| compound | space group | functional | remark | result |
|---|---|---|---|---|
| ScTi8Cl18 | P2/m | r2SCAN+U+rVV10 | the magnetic order is undecided | max. atomic moment 1.82 μB; saturation magnetic polarisation Js 0.08 T |
| Na₂CuNiCl₆ | P2₁/c | a study of an altermagnet's splitting in HSE06 (with r2SCAN+rVV10's k-mesh correction) | from a coarse k-mesh | mean altermagnetic spin-splitting energy calculated with the HSE06 hybrid functional 0.021 eV |